DFT-LDA gives γ-GeTe (Pnma, #62) (+2.25% shear strain between [001] and [010]) (remark: doubtful) a total energy per atom referenced to zero strain of 3.466 meV atom⁻¹ and a shear stress of 1.770 GPa. r2SCAN meta-GGA predicts that PbSi3C2Ge2 (P3m1) (remark: without LO-TO splitting) has a top zone-centre optical mode of 736 cm^-1. DFT (PBE) predicts that ZnTiIr2 (Fm-3m) (-0.8% biaxial strain in the (111) plane) (remark: without LO-TO splitting) has a top zone-centre optical mode of 246 cm^-1. DFT-LDA predicts that rhombohedral Sn2SSe (R-3m, #166) (on the lattice of Pb2SSe) (remark: without LO-TO splitting) has a top zone-centre optical mode of 169 cm^-1. DFT (PBE) gives rhombohedral Li3Ni3AgO8 (R-3m, #166) (+3% biaxial strain in the (0001) plane) (remark: doubtful: the average over energy may be far from the value at the Fermi level itself, and can even change the other way) an electronic density of states near the Fermi level (within about 0.4 eV) of 0.489 states/eV per atom. PBE+U gives monoclinic CrTeO3F (P2_1/c, #14) a ΔE_f of -2.12 eV per atom. WC predicts that tetragonal Cd4CCl4 (I4/mmm, #139) has a m_e* of 0.12 mₑ. vdW-DF2 predicts that trigonal WMoS4 (P-3m1, #164) has a ΔE_f of -1.06 eV per atom.